r2SCAN+rVV10 run on clean CoSi2(111) surface with Si–Co–Si trilayer termination, surface Si atom (bonded to 3 Co and 2 Si, and to N and Sn of the adsorbate; 0.1 Å above the adsorbate-free surface's top heavy atom) beside reacted Sn(NMe2)4 (split into C6H18N3Sn (on Co and Si) and C2H6N (on Si)), at a coverage of 0.91/nm² (remark: other products may be lower) finished: min. Si-Co bond distance = 2.22 Å, longest Si–Co bond = 2.33 Å, shortest Si–Si bond length = 2.53 Å, maximum Si–Si bond length = 2.54 Å, bond length between surface Si and adsorbate N = 1.92 Å, bond length between surface Si and adsorbate Sn = 2.80 Å